First-principles data

| Formula | Space group | Functional | Remark | Result |
|---|---|---|---|---|
| La3YNi4 | No. 25 | r2SCAN | - | elastic stiffness constant C11 85.4 GPa; elastic stiffness constant C12 49.0 GPa; elastic stiffness constant C13 44.8 GPa; elastic stiffness constant C22 83.9 GPa; elastic stiffness constant C23 59.7 GPa; elastic stiffness constant C33 65.5 GPa |
| ThBe13 | No. 226 | r2SCAN | - | elastic stiffness constant C11 285 GPa; elastic stiffness constant C12 36.6 GPa; elastic stiffness constant C44 129 GPa |
| Ce(TeO3)2 | No. 14 | r2SCAN | - | elastic stiffness constant C44 32.3 GPa; elastic stiffness constant C55 21.1 GPa; elastic stiffness constant C66 25.1 GPa; elastic stiffness constant C15 8.3 GPa; elastic stiffness constant C25 2.9 GPa; elastic stiffness constant C35 -2.7 GPa |
| NaSmGeO4 | No. 62 | r2SCAN | - | elastic stiffness constant C44 38.8 GPa; elastic stiffness constant C55 45.1 GPa; elastic stiffness constant C66 42.7 GPa |
| Ba6Bi3P | No. 14 | r²SCAN+rVV10 | - | elastic stiffness constant C11 33.9 GPa; elastic stiffness constant C12 22.7 GPa; elastic stiffness constant C13 17.5 GPa; elastic stiffness constant C22 52.1 GPa; elastic stiffness constant C23 17.4 GPa; elastic stiffness constant C33 30.6 GPa |
| SmAuSn | No. 186 | r2SCAN | - | elastic stiffness constant C11 156 GPa; elastic stiffness constant C12 78.2 GPa; elastic stiffness constant C13 48.3 GPa; elastic stiffness constant C33 115 GPa; elastic stiffness constant C44 55.6 GPa |
| V2MoSi6 | C222 | r2SCAN | - | elastic stiffness constant C11 406 GPa; elastic stiffness constant C12 64.4 GPa; elastic stiffness constant C13 87.3 GPa; elastic stiffness constant C22 410 GPa; elastic stiffness constant C23 93.8 GPa; elastic stiffness constant C33 470 GPa |
| HfRh3Al2 | P4/mmm | r2SCAN | - | elastic stiffness constant C11 374 GPa; elastic stiffness constant C12 85.6 GPa; elastic stiffness constant C13 151 GPa; elastic stiffness constant C33 329 GPa; elastic stiffness constant C44 89.7 GPa; elastic stiffness constant C66 82.3 GPa |
| perovskite KMgH3 | - | r2SCAN | - | elastic stiffness constant C11 72.5 GPa; elastic stiffness constant C12 20.0 GPa; elastic stiffness constant C44 42.3 GPa |
| wurtzite CuH | - | r2SCAN | - | elastic stiffness constant C11 167 GPa; elastic stiffness constant C12 94.8 GPa; elastic stiffness constant C13 94.4 GPa; elastic stiffness constant C33 167 GPa; elastic stiffness constant C44 37.3 GPa |
| CaScO(AsO4) | No. 15 | r2SCAN | elastically unstable | elastic stiffness constant C11 143 GPa; elastic stiffness constant C12 59.0 GPa; elastic stiffness constant C13 46.3 GPa; elastic stiffness constant C22 235 GPa; elastic stiffness constant C23 73.0 GPa; elastic stiffness constant C33 169 GPa |
| Y2Ag3BiS6 | No. 12 | r2SCAN | - | elastic stiffness constant C44 15.4 GPa; elastic stiffness constant C55 25.4 GPa; elastic stiffness constant C66 22.8 GPa; elastic stiffness constant C15 7.0 GPa; elastic stiffness constant C25 3.6 GPa; elastic stiffness constant C35 13.8 GPa |
| MgPd4Pt2 | No. 12 | r2SCAN | - | elastic stiffness constant C46 3.3 GPa |
| Sb2O(SO4)(TeO3) | No. 2 | r2SCAN | - | elastic stiffness constant C11 58.2 GPa; elastic stiffness constant C12 30.6 GPa; elastic stiffness constant C13 28.2 GPa; elastic stiffness constant C22 44.6 GPa; elastic stiffness constant C23 29.5 GPa; elastic stiffness constant C33 88.9 GPa |
| PrPt | Cmcm | r2SCAN | - | elastic stiffness constant C11 124 GPa; elastic stiffness constant C12 69.9 GPa; elastic stiffness constant C13 83.3 GPa; elastic stiffness constant C22 144 GPa; elastic stiffness constant C23 85.1 GPa; elastic stiffness constant C33 130 GPa |
| WF5 | No. 15 | r²SCAN+U+rVV10 | - | elastic stiffness constant C46 -3.3 GPa |
| CrRh2Zn | No. 123 | r2SCAN | - | elastic stiffness constant C11 249 GPa; elastic stiffness constant C12 184 GPa; elastic stiffness constant C13 165 GPa; elastic stiffness constant C33 273 GPa; elastic stiffness constant C44 125 GPa; elastic stiffness constant C66 133 GPa |
| Y4C2TeSe | No. 187 | r2SCAN | - | elastic stiffness constant C11 175 GPa; elastic stiffness constant C12 54.8 GPa; elastic stiffness constant C13 54.2 GPa; elastic stiffness constant C33 199 GPa; elastic stiffness constant C44 68.7 GPa |
| V3Si2O8 | No. 7 | r²SCAN+U | - | elastic stiffness constant C44 93.1 GPa; elastic stiffness constant C55 92.3 GPa; elastic stiffness constant C66 100 GPa; elastic stiffness constant C15 -1.0 GPa; elastic stiffness constant C25 2.8 GPa; elastic stiffness constant C35 17.1 GPa |
| C14H18O6 | No. 2 | r²SCAN+rVV10 | - | elastic stiffness constant C44 23.5 GPa; elastic stiffness constant C55 14.0 GPa; elastic stiffness constant C66 13.2 GPa; elastic stiffness constant C14 -10.9 GPa; elastic stiffness constant C15 7.6 GPa; elastic stiffness constant C16 -6.0 GPa |
| TaPtAl | No. 216 | r2SCAN | - | elastic stiffness constant C11 279 GPa; elastic stiffness constant C12 145 GPa; elastic stiffness constant C44 106 GPa |
| SrSc4S6 | No. 63 | r2SCAN | - | elastic stiffness constant C44 37.8 GPa; elastic stiffness constant C55 48.7 GPa; elastic stiffness constant C66 69.1 GPa |
| Sr2CaIn2As4 | C2/m | r²SCAN+rVV10 | - | elastic stiffness constant C11 78.6 GPa; elastic stiffness constant C12 25.7 GPa; elastic stiffness constant C13 22.5 GPa; elastic stiffness constant C22 107 GPa; elastic stiffness constant C23 26.1 GPa; elastic stiffness constant C33 86.1 GPa |
| double perovskite Ba2ZnOsO6 | - | r2SCAN | - | elastic stiffness constant C11 194 GPa; elastic stiffness constant C12 119 GPa; elastic stiffness constant C44 85.4 GPa |